Computed values

vdW-DF-cx run on Hf4S3Se3Te2 (space group No. 1) finished: density of states within about 0.4 eV of the Fermi energy = 0.181 states/eV per atom